Computed values

At the r2SCAN meta-GGA level, GaInHf4C2 [R-3m] shows a DOS near EF (about ±0.2 eV) of 0.239 states/eV per atom.
According to HSE06 hybrid DFT, CuRh8 [I4/mmm] has a DOS near EF (about ±0.2 eV) of 1.029 states/eV per atom.